Calculated properties

- Na2MnScO3F in P4/nmm: r2SCAN+U density 3.88 g/cc, energy relative to the most stable decomposition products 97 meV per atom
- WTeSe in Cm, No. 8: r2SCAN+rVV10 density 9.15 g/cc, energy relative to the most stable decomposition products 38 meV per atom, cohesion energy 4.83 eV atom⁻¹
- Li2Mn4CdP4 in P-4m2: r2SCAN density 3.93 g/cc, energy relative to the most stable decomposition products 6 meV per atom, cohesion energy 3.40 eV atom⁻¹
- diarsenic trioxide in P2₁, No. 4: r2SCAN+D4 density 3.89 g/cc; vs experimental value: As2O3 (arsenolite, Fd-3m): density 3.869 g/cm³ (298 K, X-ray cell volume)
- Zn₂Be₃Si₅N₁₀ in P1, No. 1: r2SCAN density 3.99 g/cc, energy relative to the most stable decomposition products 49 meV per atom, cohesion energy 5.46 eV atom⁻¹
- SrMnAsH in P4/nmm, No. 129: r2SCAN density 4.74 g/cc, energy relative to the most stable decomposition products -69 meV per atom, cohesion energy 3.45 eV atom⁻¹
- CaNiSbH in Pnma, No. 62: r2SCAN density 5.76 g/cc, cohesion energy 3.51 eV atom⁻¹, D(E_F) 0.33 per eV per atom
- RbUS₂ in R3̄m, No. 166: PBE density 5.77 g/cc, energy relative to the most stable decomposition products 10 meV per atom, cohesion energy 4.67 eV atom⁻¹, D(E_F) 1.01 per eV per atom
- Cs2LiLuF6 in Fm-3m: r2SCAN+rVV10 density 5.70 g/cc, cohesion energy 4.91 eV atom⁻¹
- Mn₄NiBi₄ in P6₃/mmc, No. 194: r2SCAN density 9.34 g/cc, energy relative to the most stable decomposition products 116 meV per atom, cohesion energy 2.95 eV atom⁻¹, D(E_F) 0.52 per eV per atom
- Li₉Sr₂Ga₈ in R3̄m, No. 166: r2SCAN density 3.90 g/cc, energy relative to the most stable decomposition products 90 meV per atom, cohesion energy 2.44 eV atom⁻¹, D(E_F) 0.32 per eV per atom
- potassium hexafluorotantalate(V) in Fm3̄m, No. 225: PBE density 2.82 g/cc, energy relative to the most stable decomposition products -70 meV per atom, cohesion energy 5.29 eV atom⁻¹
- ditantalum silicide in I4/mcm, No. 140: r2SCAN density 13.49 g/cc, energy relative to the most stable decomposition products -4 meV per atom, cohesion energy 7.47 eV atom⁻¹, D(E_F) 0.47 per eV per atom; vs experimental value: density 13.5 g/cm³ (C16, calculated from lattice constants)
- ReMnGe₃ in P4̄c2, No. 116: r2SCAN density 9.86 g/cc, energy relative to the most stable decomposition products 107 meV per atom, cohesion energy 4.44 eV atom⁻¹, D(E_F) 0.21 per eV per atom
- Ce₃CuZn₂Al₃ in P6̄2m, No. 189: PBE density 6.14 g/cc, energy relative to the most stable decomposition products 35 meV per atom, cohesion energy 3.57 eV atom⁻¹, D(E_F) 2.28 per eV per atom
- LiMn₅Sn₂ in P4/mmm, No. 123: r2SCAN density 6.36 g/cc, energy relative to the most stable decomposition products 22 meV per atom, cohesion energy 3.13 eV atom⁻¹, D(E_F) 0.50 per eV per atom